Y2ZrSe5 (Cmcm, orthorhombic) was studied in r²SCAN+rVV10, where its conduction-band effective mass equals 1.10 mₑ.